DFT results

| Formula | Space group | Case | Method | Remark | Result |
|---|---|---|---|---|---|
| tetragonal AgGaS2 | - | - | WC | - | median energy of optical excitations 5.032 eV |
| NaLi2CrF6 | R-3 | - | HSE06 | - | net magnetic moment μ 0.30 μ_B/atom |
| HfGeO4 | Cmmm | -3.6% biaxial strain in the (100) plane | HSE06 | - | longest O–X distance (X = first-shell neighbor) 2.026 angstrom; strain perpendicular to the (100) plane 1.859 % |
| Ba2TaPbO6 | P4/mmm | - | PBEsol | - | incompressibility 129 GPa |
| SrAgO2 | P4/mmm, tetragonal | - | PBEsol | - | incompressibility 106 GPa |
| Tl4Ga4Se7Te | P3m1 | - | r²SCAN+D3(BJ) | - | crystal density 6.544 g/cm³; average nearest-neighbor distance ⟨dNN⟩ 2.600 angstrom; unit cell dimension a 3.969 angstrom; mean distance d_avg of the 4 nearest atoms from the Tl site 2.670 angstrom |
| MgLa3S | Pmmm, orthorhombic | - | HSE06 | - | density of states within about 0.2 eV of the Fermi energy 0.703 states/eV per atom; VRH shear modulus G 14.67 GPa; isotropic Young's modulus in the Voigt–Reuss–Hill (VRH) scheme 38.32 GPa; Poisson's ratio νH in the Hill approximation 0.306; isotropic aggregate VP 3.345 km/s; S-wave velocity of the polycrystalline material 1.770 km/s |
| Sr4Te3 | R-3m | -1.6% uniaxial strain along [1-100] | r²SCAN+D3(BJ)-ATM | - | volume per atom 40.5 Å³ per atom |
| Pb2ZnWO6 | I4/m, tetragonal | - | r2SCAN | - | electron band mass 1.48 m₀ |
| Sc4Pt3Zn | P4/mmm, tetragonal | - | r2SCAN | - | density of states within about 0.2 eV of the Fermi energy 0.479 states/eV per atom |
| CdMgO2 | I-42d | - | r2SCAN | - | electron band mass 0.27 m₀ |
| AuPb | P21/m, monoclinic | on the lattice of AuSn | r2SCAN | - | calculated electronic band gap 0.00 eV |
| BiVCl6 | R-3 | +2% uniaxial strain along [0001] | PBEsol | - | density of states within about 0.2 eV of the Fermi energy 0.700 states/eV per atom; DOS spin polarization near EF 100 %; largest atomic spin magnetic moment 1.806 μ_B; energy difference ΔE with respect to the unstrained lattice 1.104 meV atom⁻¹; uniaxial stress σ (positive in tension) 0.762 GPa |
| AlNbF8 | Amm2, orthorhombic | - | HSE06+D3 | doubtful: two programs disagree under rev-vdW-DF2 | lattice parameter b 7.339 angstrom; lattice constant c 6.694 angstrom; mean distance d_avg of the 6 nearest atoms from the Al site 2.229 angstrom |
| ZrCo5 | Cmmm, orthorhombic | - | WC | doubtful: it includes the strain energy of another functional's geometry | heat of formation -0.09 eV/atom |
| LaInSe2 | R3m | - | PET-OMAD-S (machine-learned potential) | - | heat of formation -1.23 eV/atom |
| CsTcBr6 | R-3m, rhombohedral | - | PET-MAD-S 1.6 (machine-learned potential) | without LO-TO splitting | ω_max(Γ) 229 cm^-1 |
| TiNb4 | I4/m | - | MACE-MPA-0 (machine-learned potential) | - | VRH shear modulus G 19.26 GPa; isotropic Young's modulus in the Voigt–Reuss–Hill (VRH) scheme 55.28 GPa; elastic stiffness c11 185.4 GPa; elastic stiffness c12 139.1 GPa; elastic stiffness c13 108.0 GPa; elastic stiffness c33 194.7 GPa |
| SrSO | Imm2, orthorhombic | - | MS1 | - | volume per atom 21.7 Å³ per atom |
| TlHF2 | R-3m, rhombohedral | - | PBEsol | doubtful | S-wave velocity of the polycrystalline material 0.788 km/s; θD from the mean sound velocity 99.78 K |
| NbMoS4 | R3m, rhombohedral | at 1.5 GPa | GFN1-xTB (tight binding) | doubtful: the average over energy may be far from the value at the Fermi level itself, and can even change the other way | density of states within about 0.2 eV of the Fermi energy 0.736 states/eV per atom |
| KAuH2S2 | Pm, monoclinic | - | HSE06@PBE | - | calculated electronic band gap 2.14 eV |
| Ta5Rh | C2/m | - | PBEsol | - | volume per atom 16.9 Å³ per atom |
| TaN | P-62m, hexagonal | - | r2SCAN | - | density of states within about 0.2 eV of the Fermi energy 0.086 states/eV per atom |